First-principles data

Within DFT (r2SCAN), AlPt$_{2}$Ir$_{2}$Zr$_{2}$KAs$_{2}$ [R3m, No. 160] is found to have a formation energy from the elements of -0.89 eV atom⁻¹.